Q: What does rev-vdW-DF2 give for La4PdPSeS [P2/m] (remark: doubtful: it includes the strain energy of another functional's geometry)?
A: The energy of mixing from La4PdPS2 and La4PdPSe2 in the P2/m structure is 1.115 meV/atom.

Q: What does DFT-PBEsol give for the (100) surface plane of LaRhGa [P4/nmm] (4.3 Å slab)?
A: The density of states within about 0.2 eV of the Fermi level is 0.983 states/eV per atom.

Task: estimate the DFT-r2SCAN result for Ti2Al3Pt3 [Pmmn].
Answer: density of states within about 0.4 eV of the Fermi level 0.619 states/eV per atom, shear modulus (Hill average) 71.57 GPa, Young's modulus (Hill average) 187.9 GPa, Poisson's ratio (Hill average) 0.313, longitudinal speed of sound in a polycrystal 5.033 km/s and transverse speed of sound in a polycrystal 2.627 km/s

Task: estimate the DFT-HSE06 result for a (100) film of CrB (about 9 Å thick, with W for the outermost Cr).
Answer: work function 4.96 eV

Task: estimate the DFT-PBEsol result for Hf2ZrN [Cmmm].
Answer: formation energy -1.02 eV per atom

Task: estimate the PBEsol+DMFT result for Nb4Co3Rh [Fmm2].
Answer: largest lasting moment of a d shell in the paramagnet 0.269 μB, largest instantaneous moment of a d shell 1.746 μB and mass enhancement of the quasiparticles 1.323

Q: What does DFT-HSE06 give for ordered Sr0.5Ca0.5Se2 [P4/nbm]?
A: The volume is 26.1 Å³ per atom.

Q: What does DFT-HSE06 give for Sr2Cu [I4/mmm] (remark: doubtful: it includes the strain energy of another functional's geometry)?
A: The formation energy is 0.05 eV per atom.

Task: estimate the DFT-HSE06 result for In2GaAl3Sb6 [P1].
Answer: calculated widest gap near the Fermi level 1.212 eV and calculated gap between filled and empty levels 1.212 eV

Task: estimate the DFT-PBEsol result for In substituting for Zn in BaZn3P3 [Pm-3n] (1 in 12).
Answer: density of states within about 0.4 eV of the Fermi level 0.132 states/eV per atom

Q: What does DD-r2SCANH give for the point defect V_Rb^{0} (10-fold site) in Rb5CoTeO2 [P4/mmm] (cell size N_atoms = 36) (remark: doubtful: the cell's symmetry or starting geometry may have kept it from a lower structure)?
A: The calculated widest gap near the Fermi level is 0.972 eV and the largest spin moment on one atom is 2.252 μB.

Q: What does MACE-MPA-0 (machine-learned potential) give for Sc2Ga4AlInO12 [C2]?
A: The volume is 11.7 Å³ per atom.